Computed values

Calculations on Hg2Sb2O7 in Fd-3m with DFT (r2SCAN) yield a bulk modulus of 177 GPa.
Calculations on a (111)-oriented orthorhombic LaNiGe2 surface in Cmcm (spin polarization neglected) with DFT (r2SCAN) yield a surface energy of 1.16 J/m².
With r2SCAN+rVV10, we obtain for cubic In3GaGeTe4 in Pa-3 a bulk modulus of 28 GPa.
Calculations on monoclinic K19BaO(CN2)8F3 in Cm with r2SCAN+rVV10 yield a formation energy of -1.00 eV per atom.
Calculations on trigonal PbAs2O6 in P-31m with hybrid DFT (HSE06) yield a calculated band gap of 3.86 eV.
Calculations on a (11-20)-oriented rhombohedral KNbO2 surface in R3m with DFT (r2SCAN) yield an ionization potential of 1.45 eV.
With DFT (r2SCAN), we obtain for tetragonal PaFeRu2 in I4/mmm a formation energy of -0.20 eV per atom.
Calculations on hexagonal RbHf5N6 in P63/mmc with DFT (r2SCAN) yield a density of 11.33 g/cm³, a cohesive energy of 6.82 eV/atom and a states at Fermi level of 0.157 per eV per atom.
Calculations on tetragonal AgCuZnSiTe4 in I-4 with HSE06+D3 yield a volume of 27.0 Å³ per atom.
Calculations on a (0001)-oriented trigonal PdPtAg surface in P-3m1 (sites: 1) with RPA, on RPBE's structures yield an adsorption energy of O in the RPA of 2.30 eV.
Calculations on orthorhombic Ba4Pb2Ga3Ta3O18 in Imm2 with hybrid DFT (HSE06) yield a calculated least direct gap of 5.45 eV and a calculated band gap with spin-orbit coupling of 4.94 eV.
Calculations on rhombohedral CoMnScSbO6 in R3 with hybrid DFT (HSE06) yield a calculated least direct gap of 3.29 eV and a calculated band gap with spin-orbit coupling of 3.25 eV.
Calculations on the (10-2) surface of Bi2In3O5F5 in P-1 with DFT (r2SCAN) yield a surface energy of 0.66 J/m².
With r2SCAN+U, we obtain for TiSn2O4 in P42/mbc a mean surface energy of the equilibrium shape of 0.37 J/m², a share of the equilibrium shape on its main form of face of 47 %, a flatness of the equilibrium shape of 1, an elongation of the equilibrium shape of 2.84, a sphericity of the equilibrium shape of 0.82 and a formation energy of a 5 nm particle of -2.184 eV per atom.
With r2SCAN+rVV10, we obtain for NaCaSnON in R3m a volume of 16.1 Å³ per atom.
With DFT (r2SCAN), we obtain for a (01-15)-oriented rhombohedral Sr3Lu4O9 surface in R3 a surface energy of 1.26 J/m².
With hybrid DFT (HSE06), we obtain for tetragonal MgInGaS4 in P4122 a calculated band gap of 2.06 eV.
Calculations on tetragonal Pd5AuSn2 in P4/mmm with DFT (r2SCAN) yield a density of 12.22 g/cm³ and a states at Fermi level of 0.39 per eV per atom.
Calculations on orthorhombic Zr3Ni3InSb2 in Imm2 with DFT (r2SCAN) yield a density of 7.85 g/cm³, an energy above competing phases of -7 meV/atom, a cohesive energy of 5.01 eV/atom and a states at Fermi level of 0.32 per eV per atom.
With r2SCAN+rVV10, we obtain for NaAuSc6I12 in R-3 a net magnetic moment of 0.00 μB per atom.
With DFT (r2SCAN), we obtain for tetragonal Ta3Ni4Pt2 in I4/mmm a density of 15.27 g/cm³, a cohesive energy of 6.44 eV/atom and a states at Fermi level of 0.38 per eV per atom.
Calculations on a (01-11)-oriented trigonal Zr3C surface in P-3m1 with r2SCAN+rVV10 yield a work function of 3.50 eV.
With DFT (r2SCAN), we obtain for orthorhombic RhIrGe in Pnma a formation energy of -0.29 eV per atom.
Calculations on cubic Th3P4-type Ti3N4 with hybrid DFT (HSE06) yield a calculated least direct gap of 1.04 eV, a density of 5.27 g/cm³ and an energy above competing phases of 246 meV/atom.
With DFT (r2SCAN), we obtain for tetragonal NaLiBe3O4 in I4/m an electronic permittivity by r2SCAN of 2.75.
With DFT (r2SCAN), we obtain for the (210) surface of ZrIr2Zn in Fm-3m a surface energy of 2.35 J/m².
Calculations on NbRh4Zn2Ga in P4/mmm with DFT (r2SCAN) yield a bulk modulus of 216 GPa.
With HSE06, as a correction to r2SCAN, we obtain for a (10-10)-oriented wurtzite MgTe surface an ionisation energy by HSE06 of 6.43 eV and an electron affinity by HSE06 of 3.12 eV.
Calculations on Cs2BaSn2O6 in I4/mmm with DFT (r2SCAN) yield a formation energy of -1.91 eV per atom.
Calculations on Na_Cd in tetragonal ordered Mg0.2Cd0.8Te in I-4m2 with the study of a defect (r2SCAN+rVV10, against HSE06's band edges, with one trapped carrier's self-interaction removed) yield a defect's formation energy in mid-gap, under the growth that favours it of 0.52 eV.
With r2SCAN, from the Fermi surface, we obtain for orthorhombic TaIr2 in Cmmm a mean plasma frequency of 3.71 eV.
With DFT (r2SCAN), we obtain for v_O⁰ in rhombohedral MgAl2V3O8 in R-3m a change of the net moment by a vacancy of 0.00 μB.